First-principles data

Compound & Space group & System & Method & Remark & Result \\
\hline
BN & F-43m & interstitial C & DD-RSH-CAM & a lower state may be missing; this method missed its lab check & maximum stable charge state, q_max 2 e; lowest stable defect charge state -2 e \\
an extra H atom in amorphous MoN & - & mean over cells, without zero-point energy & PBEsol on rescaled r2SCAN geometries & not checked against measurements; an unconverged hop may be higher; for H in metallic glasses such barriers are mostly above the measured ones; a learned potential made the glass & Ea for permeation from H2(g) per atom 0.84 eV; diffusion barrier 1.32 eV \\
rutile TiO2 with 2 Ti replaced by Sc and 1 by W in a supercell of 8 formula units & - & stress-free Imm2 phase, lowest-energy configuration sampled, parent rutile axes ordered a ≤ b & DFT-PBEsol & the same calculation in r2SCAN+rVV10 missed its lab check; the cell is polar, so this may be a frozen ferroelectric's response; undoped rutile TiO2 comes out much too soft & soft-mode frequency (E ∥ a) 122 cm^-1; soft-mode frequency along the b axis 122 cm^-1; ω_soft (E ∥ c) 92 cm^-1; a-axis soft-mode contribution normalized to the a-axis ionic dielectric constant 0.26; fractional soft-mode contribution to ε_ion along b 0.26; Δε_soft/ε_ion along c 0.68 \\
aq. H2O2 oxidation of SiH(OH)2-GeH3 (Si-Ge bond, SiGe cluster model) & - & stepwise oxidative pathway, 1 M etchant, 3 added explicit waters & r2SCAN-D4/SMD//B3LYP-D4 & this method missed its lab check; the change with temperature is unreliable; ωB97M-V's barriers for Ge and SiGe are far above those from measured etch rates & log10 of the pseudo-first-order Eyring rate constant per bond in s⁻¹ at 80 °C and 1 mol/L etchant 2.1 \\